DFT results

(101) surface of α-cristobalite SiO2 with a single-silanol density of 4.9 nm⁻², C atom (in a molecule with no bond to the surface; bonded to O and Co; one of 2 alike) of intact adsorbed CoCp(CO)2, coverage 0.61 per nm² by PBEsol ΔSCF on r²SCAN+rVV10 geometries (remark: its lab check passed, but had no case like this) => C 1s core-level binding energy (CLBE, from the surface's pre-adsorption vacuum level, aligned to one measured peak) 293.20 eV